{"formula": "AlO3Si", "sg": "P-31m, trigonal", "case": "+1% uniaxial strain parallel to [1-100]", "xc": "TASK", "hole effective mass mh* harmonically averaged over directions [m₀]": 0.886}
{"formula": "Sc5PdIn4 intermetallic", "sg": "P4/mmm, tetragonal", "xc": "PBEsol+DMFT", "largest screened d-shell local moment in the paramagnetic phase [Bohr magnetons]": 0.007, "largest instantaneous d-shell magnetic moment [Bohr magnetons]": 0.742, "m*/m_band": 1.001}
{"formula": "MnCo2Al intermetallic", "sg": "Fm-3m, cubic", "case": "biaxial ε∥ = -0.75%, (001) plane", "xc": "DFT (PBEsol)", "density ρ [g/cm^3]": 7.506, "mean distance to the closest neighbouring atom [angstrom]": 2.430, "minimum distance from Al to its nearest neighbors [angstrom]": 2.430, "longest center-to-vertex distance in the Al coordination polyhedron [angstrom]": 2.430, "perpendicular strain ε⊥ along the (001) normal [%]": 0.908}
{"formula": "Ni2AgCuIn2 intermetallic", "sg": "P-6m2, hexagonal", "xc": "r2SCAN meta-GGA", "density ρ [g/cm^3]": 9.351, "mean distance to the closest neighbouring atom [angstrom]": 2.566, "unit-cell edge length a [angstrom]": 4.427, "c-axis length [angstrom]": 5.425, "⟨dNN⟩ (Ag site, 11-fold coordination) [angstrom]": 2.785}
{"formula": "Nb2WCo4Ni", "sg": "Pmmm", "xc": "r2SCAN meta-GGA", "unit-cell edge length a [angstrom]": 3.660, "lattice parameter b [angstrom]": 3.660, "c-axis length [angstrom]": 7.520, "density ρ [g/cm^3]": 10.95, "mean distance to the closest neighbouring atom [angstrom]": 2.556}
{"formula": "CrRuFeAl intermetallic", "sg": "F-43m, cubic", "xc": "MACE-MPA-0 (machine-learned potential)", "compression modulus [GPa]": 184}
{"formula": "Au2InSn intermetallic", "sg": "Pmmn, orthorhombic", "case": "geometry optimized from Pmmn", "xc": "optB88-vdW", "remark": "doubtful: it includes the strain energy of another functional's geometry", "heat of formation [eV/atom]": -0.1}
{"formula": "ZrFePb2O6", "sg": "Fm-3m", "xc": "SevenNet-0 (machine-learned potential)", "softest optical mode frequency at q = 0 (negative if unstable) [1/cm]": -131.7}
{"formula": "AuInSn intermetallic", "sg": "P4mm, tetragonal", "case": "at 4 GPa", "xc": "PBEsol+D3(BJ)+SOC", "remark": "doubtful: the k-mesh, or the interpolation on it, may be too coarse", "average DOS within approximately ±0.2 eV of the Fermi level [states/eV per atom]": 0.462}
{"formula": "YAuPd4 intermetallic", "sg": "F-43m, cubic", "xc": "HISS", "calculated electronic band gap [eV]": 0.0}
{"formula": "Cd4SnS5", "sg": "I4/mmm", "xc": "DFT (PBEsol)", "average volume per atom [Å^3/atom]": 20}
{"formula": "ClI3Mo", "sg": "P6_3mc, hexagonal", "xc": "PBEsol+DMFT", "largest screened d-shell local moment in the paramagnetic phase [Bohr magnetons]": 1.813, "largest instantaneous d-shell magnetic moment [Bohr magnetons]": 2.289}
{"formula": "C6H18BGaO", "sg": "P2_1/c, monoclinic", "xc": "optB88-vdW", "remark": "doubtful: the cell isn't fully relaxed", "average electron effective mass [m₀]": 0.88}
{"formula": "Hf4InNi4Sb2Tl", "sg": "I-4, tetragonal", "case": "at the lattice parameters of Hf4Pt4TlInSb2", "xc": "r2SCAN meta-GGA", "remark": "doubtful", "average electron effective mass [m₀]": 0.57}
{"formula": "tin zirconium titanium oxide (SnZrTi2O8)", "sg": "P422, tetragonal", "xc": "DFT (PBEsol)", "heat of formation [eV/atom]": -2.8}
{"formula": "Sr3PbSn2O9", "sg": "P-3m1", "xc": "r2SCAN meta-GGA", "unit-cell edge length a [angstrom]": 5.827, "c-axis length [angstrom]": 7.144, "density ρ [g/cm^3]": 6.731, "mean distance to the closest neighbouring atom [angstrom]": 2.214}
{"formula": "yttrium lutetium phosphide (Y4LuP5)", "sg": "I4/m, tetragonal", "case": "biaxial ε∥ = +2%, (001) plane", "xc": "DFT (PBEsol)", "average DOS within approximately ±0.2 eV of the Fermi level [states/eV per atom]": 0.115, "ΔE vs. the undeformed cell [meV atom⁻¹]": 12.09, "average in-plane stress (σxx + σyy)/2 (tensile > 0) [GPa]": 4.307}
{"formula": "fluorite-type PtSn2", "case": "[110]–[001] shear strain: +2.25%", "xc": "r2SCAN meta-GGA", "mean distance to the closest neighbouring atom [angstrom]": 2.789, "minimum distance from Pt to its nearest neighbors [angstrom]": 2.789, "longest center-to-vertex distance in the Pt coordination polyhedron [angstrom]": 2.826}
{"formula": "vanadium iron rhodium silicide (V4Fe7RhSi4)", "sg": "P-43m, cubic", "xc": "MACE-MPA-0 (machine-learned potential)", "polycrystalline longitudinal sound velocity [km s⁻¹]": 7.640, "transverse wave speed cT in a polycrystalline solid [km s⁻¹]": 3.733, "elastic Debye temperature θD [K]": 557.6}
{"formula": "Ba6N6ORe2", "sg": "R-3, rhombohedral", "case": "biaxial ε∥ = -1.6%, (0001) plane", "xc": "PET-OMat-S (machine-learned potential)", "ΔE vs. the undeformed cell [meV atom⁻¹]": 4.703, "average in-plane stress (σxx + σyy)/2 (tensile > 0) [GPa]": -2.159}
{"formula": "cesium gallium cadmium chloride (CsGaCdCl6)", "sg": "P312, trigonal", "xc": "SCAN", "calculated minimum direct band gap [eV]": 4.119}
{"formula": "CaSeTeZn", "sg": "R3m, rhombohedral", "xc": "DFT (PBEsol)", "average volume per atom [Å^3/atom]": 31}
{"formula": "lead cadmium tin selenide (Pb6CdSnSe8)", "sg": "P2/m, monoclinic", "xc": "r2SCAN meta-GGA", "calculated minimum direct band gap [eV]": 0.360}
{"formula": "Ti2RhAl2 intermetallic", "sg": "R3m, rhombohedral", "xc": "SevenNet-0 (machine-learned potential)", "remark": "without LO-TO splitting", "ω_max(Γ) [1/cm]": 373}